Computed values

## Ta-Co-Ir compound TaCoIr (P63/mmc, No. 194)
vdW-DF results
average DOS within approximately ±0.2 eV of the Fermi level: 0.737 states/eV per atom

## RuCu (Pm-3m)
PET-OMat-S (machine-learned potential) results
volume: 12.9 Å³/atom

## Ti-Bi compound Ti7Bi (I4/mmm, No. 139)
MACE-MPA-0 (machine-learned potential) results
volume: 18.0 Å³/atom

## Fe3CoPd4 (P4/mmm)
DFT (PBEsol) results
volume: 13.0 Å³/atom

## C18H18Cl2N2O2 (P-1, No. 2), (010)-plane biaxial strain: -2%
rVV10 results
remark: doubtful
electron effective mass: 2.65 mₑ

## C14H20AgF12N2O2 (P2/c, No. 13)
SevenNet-l3i5+D3(BJ) (machine-learned potential) results
volume: 9.6 Å³/atom

## BaVMnP2 (I-4m2), -0.75% biaxial strain in the (001) plane
DFT (PBEsol) results
remark: doubtful
theoretical VBM–CBM gap: 0.00 eV

## Mg-Pt-Cd compound Mg3Pt2Cd2 (R-3m, No. 166)
PET-OMat-S (machine-learned potential) results
formation energy from the elements: -0.48 eV/atom

## Ba-Cu-Ag-In compound BaCuAg2In (I4mm, No. 107), uniaxial [001] strain of +3%
r2SCAN meta-GGA results
average DOS within approximately ±0.2 eV of the Fermi level: 0.512 states/eV per atom
elastic strain energy: 2.434 meV atom⁻¹
uniaxial stress (tension positive): 0.922 GPa

## Fe3Rh2PdNi6 (Pmm2)
TM results
net magnetization: 1.22 μB per atom

## La2CCl2 (P-3m1, No. 164)
r2SCAN+D3(BJ) results
remark: without LO-TO splitting
highest phonon wavenumber at q = 0 (without LO–TO splitting): 451 cm-1

## selenious anhydride (I41/amd, No. 141)
rev-vdW-DF2 results
theoretical VBM–CBM gap: 0.37 eV

## C18H4Cl4P4S4 (P-1, No. 2)
rVV10 results
remark: doubtful: the cells may differ in a second way, such as a distortion that only some of them made, so their differences needn't come from the stated change
electron effective mass: 2.82 mₑ

## magnesium gallium boride MgGaB4 (Immm, No. 71)
r2SCAN meta-GGA results
formation energy from the elements: 0.07 eV/atom

## Hf-Mo-Nb compound HfMoNb (P3m1, No. 156)
DFT-LDA results
average DOS within approximately ±0.2 eV of the Fermi level: 1.047 states/eV per atom
average Fermi velocity: 3.832 10⁵ m/s

## Zn3Al3Si2TaO14 (P321)
MACE-MPA-0 (machine-learned potential) results
volume: 11.1 Å³/atom

## AuIF6 (R-3, No. 148)
DFT (PBEsol) results
volume: 21.1 Å³/atom

## Sc-Ni-Pt-Au compound ScNi2Pt2Au (Imm2, No. 44), (001)-plane biaxial strain: +2.4%
r2SCAN+rVV10 results
volume: 15.1 Å³/atom

## Hf-Fe-Co compound Hf4Fe3Co (P4/mmm, No. 123)
MACE-MPA-0 (machine-learned potential) results
remark: without LO-TO splitting
highest phonon wavenumber at q = 0 (without LO–TO splitting): 224 cm-1

## V6MnCo (Cmmm), -0.75% biaxial strain in the (010) plane
DFT (PBEsol) results
volume: 11.9 Å³/atom

## NaCl-type stannous telluride
PBEsol+SOC results
remark: doubtful: it includes the strain energy of another functional's geometry
formation energy from the elements: -0.28 eV/atom
observed: formation enthalpy = -61.2 kJ/mol (NaCl structure (B1), 298 K)

## HfTaFe4 (P-3m1)
r2SCAN meta-GGA results
remark: doubtful: two programs disagree under PBEsol
net magnetization: 1.33 μB per atom

## CaIrO3-type Ga2O3 (Cmcm)
DFT (PBEsol) results
formation energy from the elements: -1.71 eV/atom
observed: Ga2O3 (β, C2/m): formation enthalpy = -260.3 kcal/mol (298 K)

## AgGe2Te3 (C2/c, No. 15), (010)-plane biaxial strain: -1%
CHGNet 0.3.0 (machine-learned potential) results
volume: 26.5 Å³/atom